Computed values

PtSb₂ [I4/mmm] by GGA-PBEsol => density of states N(E) averaged over approximately EF ± 0.2 eV 0.433 states/eV per atom, average Fermi velocity 7.531 10⁵ m/s
NaLi₂CuMoSe₄ [P4̄2m] by rVV10 (remark: not the ground state; doubtful) => density of states N(E) averaged over approximately EF ± 0.2 eV 0.281 states/eV per atom, near-EF spin polarization 79.64 %
VNbO₄ [I4̄m2], -2.25% uniaxial strain along [001], other dimensions held by GGA-PBE => density of states N(E) averaged over approximately EF ± 0.2 eV 0.560 states/eV per atom, near-EF spin polarization 89.89 %, largest local magnetic moment (spin contribution) 1.683 Bohr magnetons, energy relative to the unstrained structure 3.959 meV per atom, σ (uniaxial, tension positive) -3.576 GPa
Mo₂NbN₃ [P6̄], on the lattice of Ta2NbN3 by PBEsol+SOC => density of states N(E) averaged over approximately EF ± 0.2 eV 0.850 states/eV per atom